[GGA-PBE] KZrS2 (R-3m): energy of formation = -1.53 eV/atom
[r²SCAN] LaPd2Al3 (P6/mmm): energy of formation = -0.88 eV/atom
[r²SCAN] Th3Au (P4/mmm): energy of formation = -0.30 eV/atom
[r²SCAN] matlockite-type calcium hydride bromide: energy of formation = -1.53 eV/atom
[r²SCAN] ScTi10As12 (R3m): energy of formation = -1.02 eV/atom
[r2SCAN+rVV10] LaMgGa (P-62m): energy of formation = -0.54 eV/atom
[r²SCAN] CuIn2Se3Br (Cm): energy of formation = -0.62 eV/atom
[r2SCAN+rVV10] NaAlTe2 (I4/mcm): energy of formation = -0.81 eV/atom
[r²SCAN] PbSiF6 (R-3): energy of formation = -3.15 eV/atom
[r²SCAN] ErZrOs2 (P4/mmm): energy of formation = -0.44 eV/atom
[r²SCAN] Ni3Bi2As2 (P-3m1): energy of formation = -0.16 eV/atom
[r²SCAN] CuPN2 (R-3m): energy of formation = -0.12 eV/atom
[r²SCAN] Ir3Pt (Pm-3m): energy of formation = 0.10 eV/atom
[GGA-PBEsol] BaV2As2 (I4/mmm): energy of formation = -0.71 eV/atom
[r²SCAN] SmPdAu3 (Cm): energy of formation = -0.64 eV/atom
[r²SCAN] Pd2Sb (P-62m): energy of formation = -0.41 eV/atom
[r²SCAN] SrScF5 (C2/c): energy of formation = -4.26 eV/atom
[vdW-DF3-opt2] Sc2PI2 (R-3m): energy of formation = -1.45 eV/atom
[r²SCAN] LaNi4Ag (F-43m): energy of formation = -0.14 eV/atom
[r²SCAN] Cu2Cd Laves phase (P63/mmc): energy of formation = 0.00 eV/atom; vs expt.: Cu2Cd (MgZn2 type (C14), P63/mmc): formation enthalpy -6.4 kJ/mol (298 K)
[r²SCAN] K6CdO4 (P63mc): energy of formation = -1.26 eV/atom
[r²SCAN] VNiPd6 (Pm): energy of formation = -0.12 eV/atom
[LDA] AgV2SbO8 (C2/m): energy of formation = -1.99 eV/atom
[r2SCAN+rVV10] half-Heusler LuNiBi (F-43m): energy of formation = -0.71 eV/atom
[HSE] Pt7AuO16 (C2/m): energy of formation = -0.35 eV/atom
[r2SCAN+rVV10] Pd2TlPb4Bi (Cc): energy of formation = -0.16 eV/atom
[GGA-PBE] ThNi2 (I4/mmm): energy of formation = -0.46 eV/atom
[r²SCAN] Th2ZnSb2N2 (C2): energy of formation = -1.23 eV/atom
[r²SCAN] Pr2NiAs2 (P63/mmc): energy of formation = -1.38 eV/atom
[r2SCAN+rVV10] Al2TeSe2 (Cmc21): energy of formation = -0.81 eV/atom
[r2SCAN+rVV10] cubic lithium bismuthide: energy of formation = -0.62 eV/atom; vs expt.: formation enthalpy -234 kJ/mol
[r2SCAN+rVV10] MgMo4B4 (P-4m2): energy of formation = -0.45 eV/atom